DFT results

monoclinic Y3Cu4Zn2 in #12 by DFT (r2SCAN) -> mean Bader basin volume V_Bader of Y 16.0 Å3, mean Bader basin volume V_Bader of Cu 20.2 Å3, mean Bader basin volume V_Bader of Zn 20.1 Å3
rhombohedral Ni2(OH)3Cl in #166 by r2SCAN+U -> E_hull 0.0 meV atom⁻¹, volumetric mass density 3.59 g cm⁻³
triclinic C12H12BN8O4PbRe in #2 by r2SCAN+rVV10 -> CBM effective mass 44.00 m0
orthorhombic Sc6Pd5Zn in #65 by DFT (r2SCAN) -> mean Bader basin volume V_Bader of Sc 11.1 Å3, mean Bader basin volume V_Bader of Pd 25.5 Å3, mean Bader basin volume V_Bader of Zn 21.5 Å3
La3RhC4 in C2/m by DFT (r2SCAN) -> mean Bader basin volume V_Bader of La 22.1 Å3, mean Bader basin volume V_Bader of Rh 21.2 Å3, mean Bader basin volume V_Bader of C 13.9 Å3
tetragonal La5Ni2Sb in #140 by DFT (r2SCAN) -> spontaneous magnetization 0.035 T, spin polarization at E_F 7 %
orthorhombic SrCeScO4 in #36 by r2SCAN+U -> average net Bader charge per Sr atom 1.58 e, average net Bader charge per Ce atom 2.08 e, average net Bader charge per Sc atom 2.04 e, average net Bader charge per O atom -1.42 e
monoclinic Mg6In2Ga in #12 by DFT (r2SCAN) -> real permittivity ε′ at 633 nm -35, imaginary permittivity ε″ at 633 nm 19